the gas-phase dissociative electron attachment e⁻ + tBuF → CH3CF(CH2)CH3 + H⁻, parent molecule: tert-butyl fluoride | B2GP-PLYP-D3(BJ)//ωB97X-D3(BJ) (remark: not checked against measurements) | thermochemical reaction threshold ΔE(0 K) 3.79 eV